Calculated properties

At the r2SCAN+rVV10 level, Tl5Ag3(P2S6)2 (C2/c) shows an electron mass (at 15° from c) of 0.68 m_e, an electron mass (at 15° from the normal to the bc plane) of 1.4 m_e and an electron mass (along b) of 2.0 m_e.
According to r2SCAN+rVV10, HgH2F5 (P1) has an electron mass (at 4° from [01−1]) of 16 m_e.
According to r2SCAN meta-GGA, Th(SO4)(OH)2 (Pnma) has an electron mass (along b) of 28 m_e and an electron mass (along a) of 30 m_e.
According to r2SCAN+rVV10, Li2SrGeTe4 (I-42m) has an electron mass (in the ab plane) of 0.32 m_e and an electron mass (along c) of 0.28 m_e.
According to r2SCAN+rVV10, C16H12FIO2S (P-1) has an electron mass (at 21° from a) of 5.3 m_e, an electron mass (at 23° from [01−1]) of 16 m_e and an electron mass (at 9° from [1−1−1]) of 20 m_e.
According to r2SCAN meta-GGA, Ga3SiCN3 (Pm) has an electron mass (at 23° from the normal to the bc plane) of 0.23 m_e, an electron mass (along b) of 0.28 m_e and an electron mass (at 23° from c) of 0.28 m_e.
According to r2SCAN meta-GGA, the potassium zinc hydride K2ZnH4 (Pnma) has an electron mass (along a) of 0.60 m_e, an electron mass (along b) of 0.61 m_e and an electron mass (along c) of 1.9 m_e.
According to r2SCAN+rVV10, Tl2TiBrCl5 (I4mm) has an electron mass (in the ab plane) of 2.6 m_e and an electron mass (along c) of 1.6 m_e.
According to r2SCAN meta-GGA, the rubidium iridium oxide Rb4IrO4 (C2/m) has an electron mass (at 8° from c) of 5.6 m_e, an electron mass (at 8° from the normal to the bc plane) of 17 m_e and an electron mass (along b) of 32 m_e.
At the r2SCAN+U+rVV10 level, V2O3(OH)2 (C2/m) shows an electron mass (along b) of 1.8 m_e, an electron mass (at 2° from a) of 5.9 m_e and an electron mass (at 2° from the normal to the ab plane) of 34 m_e.
According to r2SCAN+rVV10, KCaTbBr6 (P-31c) has an electron mass (in the ab plane) of 3.1 m_e and an electron mass (along c) of 10 m_e.
According to r2SCAN meta-GGA, LaSc3(BO3)4 (C2/c) has an electron mass (at 4° from [10−1]) of 30 m_e and an electron mass (at 22° from [101]) of 42 m_e.
According to r2SCAN+rVV10, TlBaSBr (R3m) has an electron mass (in the ab plane) of 0.70 m_e and an electron mass (along c) of 0.84 m_e.
At the r2SCAN+rVV10 level, the calcium aluminum telluride CaAl2Te4 (P4/nbm) shows an electron mass (in the ab plane) of 0.33 m_e and an electron mass (along c) of 0.24 m_e.
According to r2SCAN+rVV10, the sodium plutonium chloride Na3PuCl8 (P2) has an electron mass (along [101]) of 22 m_e.
At the r2SCAN meta-GGA level, the potassium strontium oxide K6SrO4 (P63mc) shows an electron mass (in the ab plane) of 0.57 m_e and an electron mass (along c) of 0.51 m_e.
At the r2SCAN meta-GGA level, the actinium beryllium aluminum oxide AcBeAlO4 (I-4) shows an electron mass (in the ab plane) of 0.43 m_e and an electron mass (along c) of 0.41 m_e.
According to r2SCAN+rVV10, the rubidium niobium sulfide Rb3NbS4 (Pnma) has an electron mass (along a) of 1.7 m_e, an electron mass (along c) of 2.7 m_e and an electron mass (along b) of 3.6 m_e.
At the r2SCAN meta-GGA level, Cu2MgSi4O12 (P-1) shows an electron mass (at 12° from [110]) of 2.8 m_e, an electron mass (at 22° from [1−1−1]) of 6.0 m_e and an electron mass (at 23° from [1−11]) of 11 m_e.
At the r2SCAN meta-GGA level, the silver gold oxide AgAu2O4 (I41/a) shows an electron mass (in the ab plane) of 3.3 m_e and an electron mass (along c) of 8.8 m_e.
According to r2SCAN meta-GGA, the cesium ruthenium oxide Cs2RuO4 (Pnma) has an electron mass (along a) of 12 m_e and an electron mass (along b) of 34 m_e.
At the r2SCAN+rVV10 level, C4H8Br2N4 (P21/c) shows an electron mass (along b) of 1.8 m_e, an electron mass (at 20° from the normal to the ab plane) of 19 m_e and an electron mass (at 20° from a) of 35 m_e.
According to r2SCAN meta-GGA, La2GeTaN5 (Cmc21) has an electron mass (along a) of 0.27 m_e, an electron mass (along c) of 0.68 m_e and an electron mass (along b) of 0.99 m_e.
At the r2SCAN meta-GGA level, Sr2Cu2TeO6Br2 (P21/c) shows an electron mass (along b) of 2.8 m_e and an electron mass (along c) of 27 m_e.